DFT results

compound, system, theory, "mean in-plane stress, positive in tension [N/m]"
AgSbGa2S5, "two-dimensional (2D) nanosheet, +2% in-plane biaxial strain", r²SCAN, 2.409